{"formula": "Ba3 O4 Pd1", "sg": "Pnma", "xc": "r2SCAN meta-GGA", "r2SCAN starting-point direct band gap [eV]": 2.36}